Relaxed structures from a DFT study of Al on Si's site near the interface of pseudomorphic Si0.75Ge0.25 on Si(001)

They can include metastable forms and reference structures, such as a clean host or a free molecule. Learned potentials proposed many of the starting structures, and made any amorphous part.

A periodic cell (AlGe30Si209, charge -1), relaxed in HSE06:
240
Lattice="12.174 0 0 0 12.174 0 0 0 32.9198" pbc="T T T"
Si 7.914 0.599 0.684
Si 11.563 1.856 0.691
Si 3.037 3.031 0.71
Si 6.678 4.288 0.687
Ge 10.343 5.475 0.713
Si 1.829 6.684 0.707
Si 5.468 7.927 0.704
Ge 9.12 9.136 0.712
Ge 0.63 10.307 0.689
Si 4.269 11.565 0.713
Ge 0.013 0.026 2.086
Si 3.659 1.215 2.078
Ge 7.31 2.444 2.081
Si 10.969 3.633 2.105
Si 2.405 4.85 2.058
Si 6.106 6.11 2.052
Si 9.752 7.31 2.119
Si 1.231 8.478 2.107
Si 4.856 9.739 2.086
Si 8.47 10.98 2.086
Ge 4.248 5.497 3.436
Si 7.91 6.711 3.434
Si 1.865 0.611 3.466
Si 5.468 1.796 3.46
Si 9.164 3.03 3.476
Si 0.602 4.276 3.458
Si 11.582 7.894 3.476
Si 3.039 9.136 3.465
Si 6.669 10.354 3.459
Ge 10.305 11.569 3.497
Si 6.088 0.003 4.838
Si 3.61 7.32 4.84
Si 7.294 8.517 4.786
Si 10.974 9.708 4.828
Si 2.468 10.975 4.823
Si 9.719 1.246 4.895
Ge 1.209 2.435 4.869
Ge 4.868 3.626 4.877
Ge 8.533 4.88 4.853
Si 0.005 6.078 4.856
Si 7.886 0.642 6.222
Si 1.822 6.683 6.225
Ge 5.48 7.885 6.204
Ge 9.134 9.077 6.201
Ge 0.621 10.368 6.223
Si 4.261 11.617 6.199
Si 11.534 1.825 6.272
Si 3.028 3.051 6.286
Si 6.707 4.253 6.263
Si 10.384 5.464 6.252
Si -0.001 0.029 7.645
Si 3.654 1.226 7.618
Si 7.303 2.44 7.62
Si 10.96 3.651 7.638
Si 2.428 4.879 7.625
Si 6.08 6.053 7.623
Si 9.722 7.246 7.62
Si 1.208 8.498 7.584
Ge 4.881 9.788 7.6
Ge 8.539 10.975 7.611
Si 1.834 0.631 8.99
Si 5.474 1.857 8.976
Si 9.127 3.029 8.993
Si 0.613 4.267 9.002
Si 4.263 5.448 8.987
Si 7.903 6.646 8.974
Ge 11.554 7.915 9.006
Ge 3.004 9.144 9.004
Si 6.711 10.356 9.002
Si 10.375 11.572 9.023
Ge 6.111 0.03 10.374
Si 9.728 1.209 10.363
Si 1.254 2.454 10.357
Si 4.869 3.649 10.376
Si 8.491 4.841 10.35
Si 0.027 6.075 10.389
Ge 3.659 7.268 10.413
Ge 7.315 8.502 10.379
Si 10.952 9.762 10.416
Si 2.373 10.989 10.377
Ge 11.588 1.788 11.738
Si 6.694 4.254 11.746
Ge 10.319 5.51 11.739
Si 7.945 0.632 11.782
Si 3.048 3.063 11.75
Si 1.808 6.673 11.799
Si 5.5 7.873 11.8
Si 9.136 9.161 11.783
Si 0.606 10.34 11.774
Ge 4.219 11.578 11.767
Si 3.612 1.254 13.138
Si 7.322 2.455 13.128
Si 1.238 8.524 13.131
Si 8.516 10.977 13.145
Ge 10.953 3.648 13.169
Si 2.45 4.863 13.151
Si 6.107 6.055 13.151
Si 9.702 7.341 13.15
Ge 4.873 9.709 13.194
Si 0.009 12.133 13.165
Si 1.837 0.581 14.506
Ge 5.476 1.827 14.529
Si 9.089 3.077 14.542
Si 0.64 4.248 14.513
Si 4.28 5.473 14.514
Si 7.906 6.705 14.532
Ge 11.556 7.95 14.526
Si 10.335 11.56 14.504
Si 3.014 9.1 14.566
Si 6.731 10.356 14.556
Ge 9.718 1.224 15.913
Ge 1.231 2.415 15.92
Si 4.87 3.679 15.924
Si 8.514 4.894 15.915
Ge 0.029 6.056 15.924
Si 3.663 7.269 15.896
Si 7.313 8.524 15.915
Si 10.939 9.798 15.915
Si 2.422 10.958 15.891
Si 6.081 12.147 15.931
Si 0.59 10.409 17.242
Si 7.879 0.595 17.308
Si 11.55 1.853 17.324
Si 3.084 3.029 17.309
Si 6.695 4.276 17.281
Si 10.323 5.487 17.299
Si 1.884 6.658 17.282
Si 5.476 7.915 17.268
Si 9.136 9.135 17.282
Si 4.25 11.533 17.275
Si 0.001 0.02 18.639
Si 3.669 1.19 18.644
Si 7.296 2.442 18.646
Si 2.443 4.846 18.646
Si 6.066 6.09 18.645
Al 1.22 8.537 18.644
Si 10.939 3.676 18.663
Si 9.717 7.31 18.665
Si 4.887 9.732 18.658
Si 8.533 10.955 18.657
Si 1.833 0.604 20.006
Si 5.479 1.824 20.013
Si 9.121 3.042 20.015
Si 0.605 4.273 20.011
Si 4.249 5.483 20.015
Si 7.888 6.696 20.003
Si 11.521 7.899 20.037
Si 3.09 9.15 20.044
Si 6.711 10.348 20.006
Si 10.364 11.56 20.009
Si 9.739 1.211 21.367
Si 1.217 2.436 21.36
Si 4.867 3.655 21.369
Si 8.514 4.873 21.37
Si 12.152 6.088 21.382
Si 3.668 7.317 21.383
Si 7.3 8.521 21.377
Si 10.939 9.727 21.381
Si 2.46 10.965 21.383
Si 6.092 12.171 21.371
Si 7.915 0.605 22.733
Si 11.566 1.824 22.726
Si 3.039 3.049 22.727
Si 6.693 4.26 22.733
Si 10.343 5.463 22.741
Si 1.823 6.702 22.721
Si 5.485 7.904 22.747
Si 9.12 9.139 22.745
Si 0.611 10.347 22.718
Si 4.265 11.586 22.745
Si 3.656 1.233 24.1
Si 7.305 2.433 24.091
Si 10.95 3.641 24.098
Si 2.431 4.878 24.084
Si 6.096 6.083 24.103
Si 9.737 7.301 24.09
Si 1.216 8.525 24.086
Si 4.869 9.743 24.09
Si 8.511 10.958 24.105
Si 0 12.169 24.084
Si 1.823 0.613 25.447
Si 0.608 4.262 25.447
Si 4.259 5.479 25.448
Si 11.565 7.913 25.447
Si 3.041 9.135 25.446
Si 5.48 1.834 25.457
Si 9.128 3.034 25.458
Si 7.921 6.69 25.459
Si 6.686 10.35 25.46
Si 10.348 11.566 25.451
Si 6.079 0.003 26.816
Si 9.737 1.213 26.819
Si 1.216 2.438 26.81
Si 4.87 3.658 26.813
Si 8.523 4.862 26.817
Si 12.172 6.088 26.809
Si 3.65 7.308 26.804
Si 7.305 8.52 26.811
Si 10.956 9.739 26.809
Si 2.433 10.961 26.806
Si 7.907 0.606 28.174
Si 11.566 1.83 28.174
Si 3.044 3.046 28.17
Si 6.693 4.26 28.175
Si 10.348 5.473 28.172
Si 1.827 6.699 28.166
Si 5.477 7.91 28.164
Si 9.13 9.133 28.171
Si 0.61 10.35 28.166
Si 4.253 11.569 28.174
Si 0.005 0.002 29.527
Si 3.649 1.223 29.535
Si 7.298 2.431 29.535
Si 10.957 3.653 29.54
Si 2.436 4.874 29.527
Si 6.078 6.086 29.529
Si 9.733 7.301 29.525
Si 1.221 8.525 29.526
Si 4.871 9.736 29.521
Si 8.52 10.958 29.534
Si 1.826 0.61 30.894
Si 5.473 1.827 30.902
Si 9.124 3.04 30.892
Si 0.617 4.265 30.891
Si 4.255 5.48 30.897
Si 7.902 6.698 30.883
Si 11.564 7.908 30.875
Si 3.053 9.125 30.887
Si 6.689 10.349 30.887
Si 10.351 11.574 30.884
Si 8.493 4.867 32.236
Si 0.02 6.099 32.243
Si 7.273 8.515 32.241
Si 10.953 9.735 32.217
Si 2.475 10.96 32.238
Si 9.742 1.219 32.258
Si 1.219 2.438 32.254
Si 4.855 3.654 32.263
Si 3.649 7.305 32.265
Si 6.085 12.17 32.257

A periodic cell (AlGe30Si209, net moment 1 μB), relaxed in HSE06:
240
Lattice="12.174 0 0 0 12.174 0 0 0 32.9198" pbc="T T T"
Si 7.914 0.6 0.684
Si 11.563 1.857 0.69
Si 3.037 3.032 0.709
Si 6.678 4.29 0.687
Ge 10.342 5.476 0.712
Si 1.829 6.685 0.706
Si 5.467 7.927 0.704
Ge 9.119 9.136 0.711
Ge 0.629 10.308 0.688
Si 4.269 11.566 0.713
Ge 0.012 0.028 2.085
Si 3.659 1.217 2.078
Ge 7.309 2.447 2.08
Si 10.968 3.635 2.104
Si 2.404 4.852 2.058
Si 6.105 6.113 2.052
Si 9.751 7.312 2.118
Si 1.23 8.48 2.106
Si 4.855 9.741 2.085
Si 8.469 10.982 2.085
Ge 4.248 5.501 3.436
Si 7.911 6.715 3.434
Si 1.865 0.614 3.465
Si 5.469 1.8 3.459
Si 9.164 3.033 3.475
Si 0.602 4.28 3.458
Si 11.582 7.897 3.475
Si 3.039 9.14 3.464
Si 6.668 10.358 3.458
Ge 10.305 11.573 3.496
Si 6.087 0.008 4.837
Si 3.609 7.325 4.839
Si 7.294 8.523 4.786
Si 10.974 9.713 4.827
Si 2.467 10.98 4.822
Si 9.719 1.25 4.894
Ge 1.208 2.44 4.867
Ge 4.868 3.631 4.875
Ge 8.533 4.885 4.851
Si 0.005 6.083 4.855
Si 7.886 0.648 6.221
Si 1.822 6.689 6.224
Ge 5.48 7.891 6.202
Ge 9.136 9.084 6.201
Ge 0.621 10.375 6.222
Si 4.261 11.624 6.198
Si 11.534 1.831 6.27
Si 3.028 3.056 6.284
Si 6.708 4.259 6.261
Si 10.385 5.47 6.25
Si -0.001 0.036 7.644
Si 3.654 1.233 7.617
Si 7.303 2.448 7.619
Si 10.96 3.658 7.636
Si 2.428 4.886 7.623
Si 6.08 6.06 7.622
Si 9.722 7.253 7.619
Si 1.208 8.505 7.583
Ge 4.88 9.795 7.598
Ge 8.54 10.984 7.612
Si 1.835 0.637 8.988
Si 5.475 1.864 8.974
Si 9.129 3.036 8.991
Si 0.614 4.274 8.999
Si 4.263 5.454 8.984
Si 7.904 6.653 8.972
Ge 11.555 7.922 9.004
Ge 3.006 9.151 9.002
Si 6.712 10.362 9
Si 10.378 11.581 9.024
Si 8.49 4.849 10.349
Ge 6.111 0.039 10.372
Si 9.728 1.221 10.364
Si 1.255 2.464 10.356
Si 4.87 3.658 10.376
Si 0.028 6.083 10.386
Ge 3.659 7.275 10.411
Ge 7.315 8.51 10.376
Si 10.951 9.771 10.415
Si 2.373 10.997 10.377
Ge 11.593 1.798 11.739
Si 3.05 3.07 11.749
Si 6.696 4.26 11.745
Ge 10.322 5.516 11.736
Si 7.946 0.639 11.78
Si 1.81 6.68 11.796
Si 5.502 7.878 11.797
Si 9.137 9.167 11.781
Si 0.607 10.348 11.771
Ge 4.221 11.584 11.764
Si 3.613 1.263 13.139
Si 7.322 2.463 13.127
Si 9.7 7.348 13.147
Si 1.239 8.532 13.13
Si 8.514 10.984 13.143
Ge 10.953 3.663 13.175
Si 2.451 4.873 13.152
Si 6.109 6.063 13.15
Ge 4.874 9.716 13.191
Si 0.007 12.143 13.166
Si 1.839 0.587 14.503
Ge 5.48 1.83 14.527
Si 9.092 3.08 14.542
Si 0.65 4.255 14.518
Si 4.285 5.474 14.513
Si 7.911 6.708 14.531
Ge 11.558 7.955 14.521
Si 10.335 11.564 14.501
Si 3.017 9.106 14.561
Si 6.732 10.359 14.554
Ge 9.716 1.228 15.913
Ge 1.23 2.423 15.926
Si 4.873 3.684 15.926
Si 8.514 4.898 15.916
Ge 0.022 6.074 15.935
Si 3.669 7.279 15.895
Si 7.316 8.527 15.912
Si 10.933 9.803 15.914
Si 2.424 10.965 15.89
Si 6.081 12.151 15.93
Si 0.593 10.405 17.233
Si 7.881 0.594 17.308
Si 11.55 1.848 17.323
Si 3.09 3.027 17.308
Si 6.699 4.274 17.283
Si 10.324 5.483 17.305
Si 1.905 6.645 17.28
Si 5.486 7.913 17.267
Si 9.138 9.133 17.283
Si 4.252 11.535 17.273
Si 12.172 0.016 18.641
Si 3.67 1.19 18.648
Si 7.296 2.44 18.648
Si 6.067 6.089 18.647
Al 1.206 8.54 18.645
Si 10.939 3.672 18.667
Si 2.445 4.843 18.658
Si 9.712 7.309 18.668
Si 4.889 9.732 18.654
Si 8.53 10.953 18.657
Si 1.833 0.597 20.004
Si 5.482 1.817 20.015
Si 9.121 3.035 20.018
Si 0.605 4.263 20.015
Si 4.258 5.472 20.021
Si 7.889 6.689 20.007
Si 11.522 7.888 20.04
Si 3.104 9.131 20.04
Si 6.713 10.341 20.009
Si 10.363 11.552 20.01
Si 9.737 1.204 21.369
Si 1.216 2.428 21.363
Si 4.87 3.646 21.375
Si 8.513 4.867 21.374
Si 12.152 6.08 21.387
Si 3.666 7.305 21.388
Si 7.297 8.515 21.379
Si 10.934 9.722 21.383
Si 2.448 10.952 21.374
Si 6.09 12.164 21.372
Si 7.915 0.597 22.734
Si 11.566 1.815 22.727
Si 3.04 3.04 22.729
Si 6.696 4.251 22.737
Si 10.342 5.455 22.744
Si 1.823 6.692 22.726
Si 9.119 9.13 22.747
Si 0.609 10.336 22.719
Si 4.264 11.57 22.739
Si 5.487 7.897 22.751
Si 3.651 1.22 24.096
Si 7.304 2.424 24.093
Si 10.949 3.633 24.1
Si 2.43 4.869 24.087
Si 6.095 6.075 24.105
Si 9.736 7.294 24.093
Si 1.214 8.517 24.088
Si 4.865 9.735 24.092
Si 8.509 10.951 24.106
Si 12.172 12.162 24.085
Si 1.822 0.605 25.448
Si 0.607 4.255 25.449
Si 11.564 7.906 25.45
Si 3.04 9.127 25.448
Si 5.478 1.823 25.454
Si 9.128 3.026 25.459
Si 4.258 5.471 25.45
Si 7.92 6.684 25.461
Si 6.686 10.343 25.461
Si 10.347 11.558 25.452
Si 9.736 1.206 26.82
Si 1.215 2.432 26.81
Si 4.867 3.648 26.811
Si 8.522 4.856 26.817
Si 12.171 6.081 26.811
Si 3.649 7.301 26.805
Si 7.303 8.514 26.812
Si 10.954 9.732 26.811
Si 2.431 10.955 26.808
Si 6.077 12.17 26.816
Si 7.906 0.601 28.174
Si 11.566 1.825 28.174
Si 3.043 3.04 28.17
Si 6.691 4.253 28.174
Si 10.347 5.468 28.173
Si 1.826 6.694 28.167
Si 5.476 7.905 28.165
Si 9.129 9.128 28.172
Si 0.609 10.345 28.168
Si 4.252 11.564 28.175
Si 3.648 1.219 29.536
Si 7.296 2.427 29.535
Si 10.956 3.649 29.54
Si 2.435 4.87 29.526
Si 6.076 6.081 29.528
Si 9.732 7.297 29.525
Si 1.219 8.521 29.527
Si 4.869 9.732 29.522
Si 8.518 10.954 29.534
Si 0.004 12.172 29.528
Si 1.826 0.608 30.895
Si 5.472 1.825 30.902
Si 9.123 3.037 30.892
Si 0.616 4.263 30.891
Si 4.254 5.478 30.897
Si 7.901 6.695 30.882
Si 11.563 7.906 30.875
Si 3.052 9.123 30.887
Si 6.688 10.347 30.888
Si 10.35 11.572 30.884
Si 8.492 4.866 32.235
Si 0.018 6.097 32.243
Si 7.272 8.514 32.24
Si 10.952 9.735 32.217
Si 2.474 10.959 32.238
Si 9.741 1.218 32.258
Si 1.219 2.437 32.254
Si 4.854 3.653 32.263
Si 3.648 7.303 32.264
Si 6.084 12.169 32.257

A periodic cell (AlGe60Si419, charge -1), relaxed in HSE06:
480
Lattice="12.174 12.174 0 -12.174 12.174 0 0 0 32.9198" pbc="T T T"
Si -0.61 1.855 0.69
Ge -1.831 5.475 0.713
Si 1.83 6.683 0.707
Si -6.706 7.926 0.704
Si 5.469 7.927 0.704
Ge -3.054 9.135 0.712
Ge 9.121 9.136 0.712
Ge 0.63 10.308 0.689
Si -7.904 11.565 0.713
Si 4.27 11.566 0.714
Si -4.26 12.773 0.685
Si 7.915 12.773 0.685
Si -0.611 14.03 0.691
Si -9.136 15.205 0.71
Si 3.037 15.206 0.709
Si -5.495 16.462 0.687
Si 6.679 16.462 0.687
Ge -1.83 17.649 0.713
Si 1.829 18.858 0.706
Ge 0.63 22.481 0.688
Ge 0.013 0.025 2.086
Si -1.205 3.632 2.104
Si 2.406 4.849 2.058
Si -6.069 6.11 2.052
Si 6.106 6.11 2.052
Si -2.423 7.31 2.119
Si 1.231 8.478 2.107
Si -7.318 9.739 2.086
Si 4.857 9.739 2.086
Si -3.704 10.98 2.086
Si 8.47 10.98 2.086
Ge 0.013 12.2 2.086
Si -8.514 13.389 2.079
Si 3.659 13.39 2.078
Ge -4.864 14.618 2.081
Ge 7.31 14.618 2.081
Si -1.205 15.807 2.105
Si 2.405 17.024 2.058
Si -2.422 19.484 2.119
Si 1.231 20.652 2.107
Ge 4.249 5.497 3.437
Si -4.264 6.711 3.434
Ge 4.248 17.671 3.437
Si -4.263 18.885 3.435
Si -3.01 3.029 3.477
Si 0.603 4.276 3.459
Si -0.592 7.893 3.476
Si -9.134 9.136 3.466
Si 3.04 9.136 3.465
Si -5.506 10.353 3.46
Si 6.669 10.354 3.459
Ge -1.869 11.569 3.497
Ge 10.305 11.569 3.498
Si -10.308 12.784 3.467
Si 1.865 12.785 3.467
Si -6.705 13.97 3.461
Si 5.469 13.97 3.461
Si -3.01 15.204 3.477
Si 0.602 16.45 3.459
Si -0.592 20.068 3.477
Si 3.61 7.32 4.84
Si -4.88 8.516 4.787
Si 7.296 8.518 4.787
Si -1.2 9.708 4.827
Si -9.706 10.975 4.824
Si 2.468 10.975 4.822
Si -6.086 12.177 4.839
Si 6.088 12.177 4.838
Si 3.61 19.494 4.841
Si -1.199 21.882 4.829
Ge 1.21 2.434 4.87
Ge -3.641 4.88 4.853
Si 0.005 6.077 4.856
Si -2.455 13.42 4.896
Si 9.72 13.419 4.896
Ge 1.208 14.61 4.87
Ge -7.305 15.799 4.877
Ge 4.868 15.8 4.877
Ge -3.641 17.054 4.854
Si 0.005 18.251 4.857
Si 1.822 6.682 6.225
Ge -6.695 7.884 6.206
Ge 5.48 7.885 6.203
Ge -3.04 9.077 6.201
Ge 0.62 10.369 6.223
Si -7.913 11.618 6.201
Si 4.261 11.618 6.199
Si -4.288 12.816 6.223
Si 7.886 12.816 6.223
Si 1.822 18.856 6.226
Ge -3.039 21.252 6.203
Ge 0.621 22.543 6.224
Si -0.64 1.825 6.272
Si 3.03 3.05 6.288
Si -1.789 5.464 6.252
Si -0.642 14 6.274
Si 3.028 15.225 6.286
Si -5.466 16.426 6.264
Si 6.707 16.427 6.264
Si -1.789 17.638 6.254
Si 0 0.029 7.646
Si -1.214 3.651 7.638
Si 2.429 4.879 7.625
Si -2.452 7.246 7.619
Si 1.208 8.498 7.583
Ge -7.293 9.787 7.601
Ge 4.882 9.787 7.599
Ge -3.635 10.974 7.611
Ge 8.541 10.976 7.614
Si -0.001 12.203 7.645
Si -8.518 13.4 7.622
Si 3.654 13.4 7.618
Si -4.871 14.614 7.622
Si 7.303 14.614 7.62
Si -1.216 15.825 7.642
Si 2.428 17.052 7.626
Si -6.093 18.227 7.624
Si 6.079 18.225 7.627
Si -2.451 19.42 7.621
Si 1.208 20.672 7.584
Si 0.614 4.267 9.002
Si 4.263 5.447 8.987
Si -4.27 6.647 8.976
Ge -0.62 7.915 9.005
Ge 3.005 9.144 9.003
Si -5.462 10.356 9.003
Si 6.711 10.355 9.004
Si -1.799 11.573 9.023
Si 10.377 11.575 9.027
Si -10.34 12.805 8.992
Si 1.834 12.805 8.99
Si -6.697 14.03 8.982
Si 5.473 14.031 8.977
Si -3.049 15.204 8.999
Si 9.128 15.203 8.994
Si 0.614 16.441 9.004
Si 4.261 17.618 8.991
Si -4.271 18.82 8.976
Ge -0.619 20.089 9.007
Ge 3.004 21.318 9.005
Si -3.685 4.84 10.35
Si 1.254 2.456 10.359
Si 0.027 6.075 10.387
Ge 3.66 7.268 10.411
Ge -4.86 8.503 10.379
Ge 7.317 8.502 10.379
Si -1.223 9.762 10.414
Si -9.8 10.988 10.378
Si 2.374 10.988 10.375
Ge -6.058 12.201 10.381
Ge 6.112 12.205 10.374
Si -2.446 13.382 10.365
Si 9.732 13.387 10.367
Si 1.254 14.626 10.359
Si -7.304 15.824 10.379
Si 4.866 15.818 10.382
Si -3.688 17.017 10.357
Si 0.027 18.249 10.39
Ge 3.658 19.441 10.414
Si -1.22 21.937 10.416
Ge -0.583 1.796 11.747
Ge -1.855 5.509 11.738
Ge -0.586 13.962 11.74
Si 6.693 16.427 11.746
Ge -1.856 17.684 11.739
Si 3.048 3.064 11.753
Si 1.809 6.672 11.796
Si -6.675 7.873 11.8
Si 5.5 7.871 11.8
Si -3.038 9.163 11.783
Si 9.137 9.16 11.783
Si 0.606 10.341 11.771
Ge -7.954 11.578 11.767
Ge 4.219 11.578 11.765
Si -4.222 12.803 11.792
Si 7.946 12.807 11.782
Si 3.045 15.229 11.76
Si -5.486 16.431 11.756
Si 1.808 18.847 11.801
Si 0.607 22.515 11.776
Si -2.479 7.339 13.144
Si 1.239 8.524 13.125
Si 8.519 10.978 13.143
Si -8.562 13.428 13.138
Si -4.852 14.629 13.131
Si 7.322 14.629 13.126
Si 6.105 18.229 13.149
Si -2.472 19.515 13.15
Si 1.238 20.698 13.133
Ge -1.219 3.659 13.18
Si 2.448 4.865 13.152
Ge -7.301 9.71 13.193
Ge 4.88 9.711 13.188
Si -3.647 10.972 13.159
Si 0.01 12.131 13.165
Si 3.61 13.416 13.151
Ge -1.221 15.822 13.169
Si 2.449 17.036 13.152
Si -6.076 18.235 13.164
Si 0.009 24.308 13.166
Si 0.649 4.257 14.527
Si 4.264 5.476 14.53
Si -4.271 6.706 14.53
Ge -0.62 7.948 14.513
Si -1.822 11.557 14.521
Si 10.336 11.558 14.505
Si 1.827 12.745 14.522
Si -10.336 12.756 14.506
Ge -6.699 14.003 14.529
Ge 5.478 14.003 14.53
Si 9.089 15.249 14.543
Si -3.083 15.25 14.541
Si 0.64 16.422 14.513
Si 4.279 17.648 14.514
Si -4.266 18.876 14.533
Ge -0.618 20.121 14.528
Si 3.017 9.102 14.555
Si -5.445 10.359 14.557
Si 6.734 10.356 14.554
Si 3.014 21.276 14.568
Ge 1.227 2.414 15.921
Si -3.666 4.893 15.91
Ge 0.017 6.074 15.932
Si 3.658 7.292 15.909
Si -4.866 8.524 15.911
Si 7.319 8.523 15.911
Si -1.229 9.774 15.928
Si 2.433 10.938 15.903
Si -9.753 10.959 15.893
Si 6.087 12.149 15.926
Si -6.096 12.15 15.931
Ge -2.456 13.398 15.914
Ge 9.717 13.396 15.912
Ge 1.234 14.591 15.921
Si -7.303 15.854 15.926
Si 4.872 15.855 15.923
Si -3.657 17.065 15.916
Ge 0.031 18.229 15.925
Si 3.663 19.445 15.896
Si -1.235 21.97 15.915
Si 0.588 22.582 17.243
Si -0.627 1.849 17.324
Si -1.856 5.479 17.297
Si 1.863 6.7 17.311
Si -6.7 7.922 17.269
Si 5.485 7.912 17.266
Si -3.047 9.138 17.28
Si 0.608 10.359 17.279
Si -7.929 11.546 17.276
Si 4.257 11.541 17.273
Si -4.296 12.771 17.307
Si 7.88 12.767 17.309
Si -0.615 14.006 17.319
Si -9.099 15.223 17.304
Si 3.086 15.206 17.309
Si -5.477 16.448 17.28
Si 6.695 16.451 17.282
Si -1.844 17.648 17.3
Si 1.886 18.833 17.283
Si -3.037 21.301 17.283
Si -0.008 0.015 18.639
Si -6.091 6.1 18.643
Si 6.071 6.088 18.645
Si -2.44 7.316 18.646
Si 1.222 8.532 18.645
Si 4.871 9.726 18.641
Si -8.515 13.381 18.645
Si 3.672 13.368 18.643
Si -4.878 14.616 18.648
Si 7.296 14.616 18.644
Si 2.453 17.024 18.646
Al 1.22 20.711 18.645
Si -1.238 3.671 18.662
Si 2.436 4.864 18.663
Si -7.292 9.741 18.657
Si 8.518 10.945 18.654
Si -3.645 10.957 18.656
Si 0.008 12.177 18.656
Si -1.224 15.832 18.664
Si -2.453 19.474 18.664
Si 0.601 4.263 20.013
Si 4.256 5.477 20.017
Si -4.266 6.703 20.008
Si -0.607 7.915 20.003
Si 3.045 9.134 20.009
Si -9.084 9.151 20.044
Si -5.466 10.35 20.006
Si 6.692 10.34 20.011
Si -1.818 11.566 20.011
Si 10.351 11.554 20.009
Si -10.348 12.776 20.005
Si 1.837 12.788 20.008
Si -6.697 13.998 20.012
Si 5.481 14 20.014
Si -3.051 15.216 20.015
Si 9.119 15.214 20.016
Si 0.612 16.448 20.01
Si 4.262 17.662 20.015
Si -4.283 18.867 20.003
Si -0.652 20.072 20.036
Si 1.217 2.43 21.364
Si -3.659 4.873 21.368
Si -0.001 6.091 21.37
Si 3.649 7.307 21.372
Si -4.873 8.524 21.375
Si 7.3 8.518 21.375
Si -1.216 9.738 21.369
Si -9.715 10.965 21.382
Si 2.439 10.961 21.37
Si -6.084 12.172 21.372
Si 6.091 12.172 21.37
Si -2.436 13.39 21.372
Si 9.736 13.382 21.366
Si 1.217 14.617 21.364
Si -7.306 15.824 21.373
Si 4.87 15.832 21.368
Si -3.658 17.046 21.37
Si -0.02 18.262 21.381
Si 3.67 19.493 21.382
Si -1.237 21.899 21.38
Si -0.611 1.822 22.725
Si 3.039 3.045 22.73
Si -1.829 5.478 22.727
Si 1.824 6.699 22.732
Si -6.687 7.904 22.747
Si 5.475 7.914 22.733
Si -3.043 9.129 22.73
Si 9.119 9.139 22.745
Si 0.61 10.349 22.728
Si -7.91 11.584 22.745
Si 4.263 11.569 22.731
Si -4.26 12.78 22.732
Si 7.914 12.778 22.733
Si -0.607 14.002 22.728
Si 3.042 15.224 22.727
Si -5.479 16.433 22.732
Si 6.695 16.435 22.734
Si -1.829 17.638 22.741
Si 1.825 18.876 22.72
Si 0.609 22.521 22.716
Si -1.218 3.65 24.085
Si 2.432 4.872 24.089
Si -6.078 6.084 24.103
Si 6.085 6.086 24.091
Si -2.434 7.303 24.09
Si 1.216 8.525 24.091
Si -7.303 9.743 24.089
Si 4.868 9.742 24.091
Si -3.652 10.955 24.093
Si 8.511 10.958 24.105
Si -0.001 12.175 24.088
Si -8.517 13.404 24.102
Si 3.65 13.397 24.087
Si -4.869 14.607 24.092
Si 7.305 14.607 24.088
Si -1.224 15.818 24.1
Si 2.432 17.052 24.084
Si -2.438 19.476 24.088
Si 1.216 20.699 24.083
Si 0 24.343 24.084
Si -3.043 3.04 25.449
Si 0.606 4.262 25.448
Si 4.259 5.479 25.449
Si -9.132 9.134 25.444
Si 3.042 9.135 25.449
Si -10.351 12.786 25.447
Si 1.825 12.787 25.448
Si 5.477 14.001 25.448
Si 0.608 16.437 25.448
Si 4.259 17.652 25.448
Si -0.61 20.088 25.446
Si -4.253 6.69 25.458
Si -0.61 7.913 25.451
Si -5.479 10.347 25.452
Si 6.687 10.35 25.459
Si -1.826 11.566 25.452
Si 10.348 11.567 25.451
Si -6.693 14.007 25.457
Si -3.047 15.209 25.458
Si -4.26 18.868 25.451
Si 1.216 2.437 26.81
Si -3.65 4.862 26.815
Si -0.002 6.087 26.811
Si 3.651 7.307 26.806
Si -4.867 8.52 26.81
Si 7.304 8.52 26.81
Si -1.218 9.739 26.811
Si -9.74 10.96 26.805
Si 2.434 10.962 26.808
Si -6.089 12.174 26.811
Si 6.079 12.177 26.814
Si -2.437 13.388 26.819
Si 9.74 13.392 26.813
Si 1.217 14.613 26.809
Si -7.303 15.831 26.813
Si 4.868 15.826 26.807
Si -3.656 17.04 26.812
Si -0.002 18.263 26.808
Si 3.65 19.481 26.803
Si -1.217 21.913 26.808
Si -0.607 1.83 28.173
Si 3.044 3.046 28.169
Si -1.826 5.472 28.173
Si 1.827 6.699 28.167
Si -6.696 7.909 28.162
Si 5.478 7.91 28.165
Si -3.044 9.132 28.172
Si 9.13 9.133 28.169
Si 0.61 10.35 28.168
Si -7.917 11.567 28.17
Si 4.255 11.569 28.174
Si -4.267 12.78 28.174
Si 7.908 12.783 28.169
Si -0.607 14.004 28.173
Si 3.045 15.219 28.169
Si -5.481 16.434 28.175
Si 6.692 16.431 28.17
Si -1.829 17.649 28.168
Si 1.827 18.873 28.165
Si 0.61 22.523 28.166
Si -1.216 3.652 29.54
Si 2.437 4.873 29.527
Si 6.078 6.086 29.53
Si -2.44 7.3 29.525
Si 1.221 8.525 29.528
Si -7.302 9.735 29.52
Si 4.871 9.736 29.521
Si -3.654 10.958 29.534
Si 8.52 10.96 29.53
Si -12.169 12.175 29.526
Si 0.005 12.176 29.528
Si -8.522 13.395 29.532
Si 3.65 13.397 29.535
Si -4.876 14.605 29.534
Si 7.298 14.605 29.533
Si -1.218 15.828 29.537
Si 2.436 17.048 29.525
Si 6.078 18.258 29.526
Si -2.441 19.475 29.524
Si 1.221 20.699 29.526
Si 0.617 4.265 30.892
Si 4.255 5.48 30.898
Si -4.273 6.696 30.881
Si -0.61 7.908 30.876
Si -9.12 9.125 30.886
Si 3.054 9.125 30.888
Si -5.485 10.348 30.887
Si 6.69 10.35 30.886
Si -1.823 11.574 30.885
Si 10.351 11.574 30.883
Si -10.346 12.783 30.892
Si 1.827 12.784 30.895
Si -6.701 14.001 30.901
Si 5.473 14.001 30.901
Si -3.05 15.214 30.892
Si 9.124 15.213 30.892
Si 0.616 16.44 30.889
Si 4.255 17.654 30.896
Si -4.271 18.872 30.883
Si -0.61 20.082 30.874
Si -3.681 4.866 32.235
Si 0.02 6.098 32.243
Si -4.901 8.514 32.24
Si 7.274 8.516 32.24
Si -1.221 9.735 32.218
Si -9.699 10.96 32.237
Si 2.475 10.961 32.238
Si -3.68 17.041 32.235
Si 0.019 18.272 32.242
Si -1.221 21.909 32.216
Si 1.221 2.437 32.253
Si 3.649 7.304 32.265
Si -6.089 12.17 32.257
Si 6.086 12.171 32.257
Si -2.431 13.393 32.258
Si 9.743 13.392 32.257
Si 1.219 14.613 32.253
Si -7.319 15.828 32.263
Si 4.855 15.828 32.262
Si 3.649 19.478 32.264
